First-principles data

1. TiPd₄ (001) surface [I4/m, #87], 5.8-Å-thick slab: r2SCAN+SOC surface energy 1.79 J/m2
2. Au₆Ag₅Cu (001) surface [Immm, #71], 12.1-Å-thick slab: HSE (remark: doubtful: it includes the strain energy of another functional's geometry) surface energy 0.90 J/m2
3. HfAuZn₄ (112̄0) surface [P6/mmm, #191], 4.3-Å-thick slab: GGA-PBEsol surface energy 1.29 J/m2
4. YCu₄ (001) surface [I4/mmm, #139], 8.9-Å-thick slab: HISS (remark: doubtful: it includes the strain energy of another functional's geometry) surface energy 1.20 J/m2
5. Ga₂Al₂NP₃ (010) surface [Cm, #8], 5.5-Å-thick slab: GGA-PBEsol surface energy 0.95 J/m2
6. Hf₃CuC (110) surface [Cmcm, #63], 6.3-Å-thick slab: r²SCAN surface energy 2.41 J/m2
7. NiAgCu₂Al₆ (010) surface [Cm, #8], 8.2-Å-thick slab: DFT-LDA (remark: doubtful: it includes the strain energy of another functional's geometry) surface energy 1.47 J/m2
8. Ca₂NiCuSn₄ (110) surface [Amm2, #38], 7.8-Å-thick slab: r²SCAN surface energy 0.82 J/m2
9. ordered Hf₂.₅Zr₀.₅Co₂ (110) surface [P4/mmm, #123], 6.7-Å-thick slab: PET-OMat-S (machine-learned potential) surface energy 1.50 J/m2
10. Ta₅Rh₄Pt (101) surface [P4/mmm, #123], 5.6-Å-thick slab: MACE-MPA-0 (machine-learned potential) surface energy 2.36 J/m2
11. GaAl₂As₃ (100) surface [Pmn2₁, #31], 4.0-Å-thick slab: HISS (remark: doubtful: it includes the strain energy of another functional's geometry) surface energy 0.67 J/m2
12. TiPt₃Si₆ (112̄0) surface [P3m1, #156], 5.7-Å-thick slab: r²SCAN surface energy 1.41 J/m2
13. Ti₄FePd₃ (110) surface [P4/mmm, #123], 4.0-Å-thick slab: GGA-PBEsol surface energy 2.03 J/m2
14. LuInO₃ (100) surface [Pnma, #62], 11.4-Å-thick slab: r²SCAN surface energy 1.47 J/m2
15. Ta₇Cr₆ (101̄1) surface [R3̄m, #166], 12.6-Å-thick slab: GGA-PBEsol surface energy 3.29 J/m2
16. ordered In₀.₅Ga₁.₅NAs (112̄0) surface [R3m, #160], 3.6-Å-thick slab: PET-MAD-S 1.6 (machine-learned potential) surface energy 0.06 J/m2
17. TaNb2As [I-4], (110) surface, 14.5 Å film: r²SCAN surface energy 1.82 J/m2
18. Nb₄Mn₅Al (110) surface [P4/mmm, #123], 6.4-Å-thick slab: GGA-PBEsol surface energy 2.63 J/m2
19. Na₃LiWO₅ (100) surface [P1̄, #2], 10.4-Å-thick slab: HSE surface energy 0.89 J/m2
20. RhNiP (101̄0) surface [P6̄2m, #189], 5.1-Å-thick slab: SevenNet-0 (machine-learned potential) surface energy 1.29 J/m2
21. AuSn₃Sb (001) surface [P2₁/c, #14], 17.8-Å-thick slab: BEEF-vdW (remark: doubtful: it includes the strain energy of another functional's geometry) surface energy 0.29 J/m2
22. Au₂Ag (100) surface [Pnma, #62], 8.7-Å-thick slab: DFT-LDA (remark: doubtful: it includes the strain energy of another functional's geometry) surface energy 1.42 J/m2
23. GeTe (001) surface [P4/m, #83], 9.9-Å-thick slab: vdW-DF3-opt2 surface energy 0.48 J/m2
24. CaMgTaN₃ (100) surface [P2₁/m, #11], 11.5-Å-thick slab: vdW-DF2 (remark: doubtful: it includes the strain energy of another functional's geometry) surface energy 2.14 J/m2